crystal; system; functional; remark; mean energy of the minority-spin Se p level in the conduction band (above the valence band edge) [eV]; bottom of the minority-spin Se p level in the conduction band (above the valence band edge) [eV]; top of the minority-spin Se p level in the conduction band (above the valence band edge) [eV]; filling of the minority-spin Se p level in the conduction band [%]; share on Se of the minority-spin Se p level in the conduction band [%]
β-Ga2O3 (C2/m) with 4.17% Se occupancy of the Ga sublattice (N_Se = 1.6×10²¹ cm⁻³); neutral dopants periodically arranged on C_s sites with 4-fold oxygen coordination, undoped lattice constants from r2SCAN, SOC omitted; HSE06 on r2SCAN geometries; "not checked against measurements; another form is close in energy, and other methods may prefer it"; 6.16; 5.79; 6.46; 0.0; 39